crystal & case & theory & remark & E$_b$,p (classical, CC diagram, q = +2 before capture) [eV] & Marcus barrier for hole capture in charge state +2 [eV] \\
\hline
baddeleyite-type HfO$_2$ & C interstitial (C$_{i}$), total magnetic moment 1 μB for q = +3 and 0 μB for q = +2, metastable configuration at q = +2 & HSE06 & one charge is never the lowest (negative U); the host also self-traps holes; such barriers missed their lab check, and real ones can be far lower & 0.04 & 0.04 \\